First-principles data

trimagnesium diantimonide (Mg3Sb2) (space group #164), at 3 GPa by DFT-PBEsol -> change in cell volume -5.682 %